First-principles data

With AM05, we obtain for Mg3SeTe2 (P-3m1, #164) a hole mass (harmonic mean over directions) of 0.314 m_e. With rev-vdW-DF2, we obtain for NaCa2LaTi4O12 (P-42m, #111) (ε_biax = +1.6% in the (100) plane, all other strains zero) a hole mass (harmonic mean over directions) of 1.893 m_e. Calculations on Al4As3Sb (Cm, #8) with GGA-PBEsol yield a hole mass (harmonic mean over directions) of 0.224 m_e, a shear modulus (Hill average) of 36.06 GPa, a Young's modulus (Hill average) of 91.61 GPa, a Poisson's ratio (Hill average) of 0.270 and a Vickers hardness (empirical estimate) of 5.446 GPa. With DFT-LDA, we obtain for In2Ga2P3As (Pmm2, #25) (+2% [100] uniaxial strain, lateral dimensions fixed) a hole mass (harmonic mean over directions) of 0.094 m_e, an energy relative to the unstrained cell of 3.766 meV/atom and a uniaxial stress, positive in tension of 2.594 GPa. With WC, we obtain for the copper indium scandium oxide Cu2InScO4 (P-3m1, #164) (remark: doubtful) a hole mass (harmonic mean over directions) of 1.395 m_e. With r²SCAN, we obtain for Ga4AlBN6 (P3m1, #156) a hole mass (harmonic mean over directions) of 0.622 m_e. Calculations on the silver lithium bismuth oxide AgLi6BiO6 (R-3m, #166) with GGA-PBEsol yield a hole mass (harmonic mean over directions) of 1.672 m_e. With WC, we obtain for the barium zirconium titanium oxide Ba3ZrTi2O9 (P4/mmm, #123) (-3.6% (001) biaxial strain) a hole mass (harmonic mean over directions) of 1.186 m_e. With PBEsol+D3(BJ), we obtain for Ga2Al2AsP3 (Fmm2) (+2% uniaxial strain along [010], other dimensions held) a hole mass (harmonic mean over directions) of 0.232 m_e. Calculations on Al4P2AsSb (Cm, #8) with DFT-LDA yield a hole mass (harmonic mean over directions) of 0.243 m_e. Calculations on Ga3AlAs3Sb (Pmm2, #25) with GGA-PBEsol yield a hole mass (harmonic mean over directions) of 0.072 m_e. With r²SCAN, we obtain for the indium iodide InI (Cmcm, #63) ([010] axis strained uniaxially by -1.6%) a hole mass (harmonic mean over directions) of 0.264 m_e, an energy relative to the unstrained cell of 0.837 meV/atom and a uniaxial stress, positive in tension of -0.429 GPa. With PBEsol+D3, we obtain for In2GaP3 (Imm2) (-0.8% uniaxial strain along [010]) a hole mass (harmonic mean over directions) of 0.158 m_e, an energy relative to the unstrained cell of 0.495 meV/atom and a uniaxial stress, positive in tension of -0.820 GPa. Calculations on the yttrium indium nitride YInN2 (P2_1/m, #11) with GGA-PBEsol yield a hole mass (harmonic mean over directions) of 0.801 m_e and an energy relative to the Cmmm order of 2.529 meV/atom. Calculations on SbTaCl8 (P2/m) with DFT-LDA (remark: doubtful) yield a hole mass (harmonic mean over directions) of 0.959 m_e. Calculations on the strontium hafnium tin oxide Sr2HfSnO6 (P4/mmm, #123) (P = 6 GPa) with r²SCAN (remark: doubtful) yield a hole mass (harmonic mean over directions) of 1.293 m_e. Calculations on the indium aluminum gallium selenide In6AlGaSe8 (Amm2, #38) with rSCAN yield a hole mass (harmonic mean over directions) of 0.437 m_e. Calculations on Li2BiNbO6 (R-3) (+1% biaxial strain in the (0001) plane, other dimensions held) with r²SCAN yield a hole mass (harmonic mean over directions) of 2.182 m_e. Calculations on CuGaSSe (Cc, #9) (-1.2% (100) biaxial strain) with AM05+U yield a hole mass (harmonic mean over directions) of 0.302 m_e, an energy relative to the unstrained cell of 2.701 meV/atom and a mean in-plane stress, positive in tension of -1.785 GPa. With PBE+U, we obtain for the cadmium calcium fluoride CdCaF4 (Cmmm, #65) (remark: doubtful) a hole mass (harmonic mean over directions) of 2.574 m_e. With r²SCAN, we obtain for the lithium tantalum niobium oxide Li2TaNbO6 (R-3, #148) ([11-20] axis strained uniaxially by +1%) (remark: doubtful) a hole mass (harmonic mean over directions) of 1.711 m_e. With GGA-PBEsol, we obtain for Cu2HOI (Pnma) (remark: doubtful) a hole mass (harmonic mean over directions) of 1.100 m_e. Calculations on Sr2HfZrO6 (I4/m) with GGA-PBEsol (remark: doubtful) yield a hole mass (harmonic mean over directions) of 2.467 m_e. Calculations on Zr3S5Se (P3m1, #156) with DFT-LDA (remark: doubtful: the gap is so narrow that the bands may be inverted) yield a hole mass (harmonic mean over directions) of 0.286 m_e.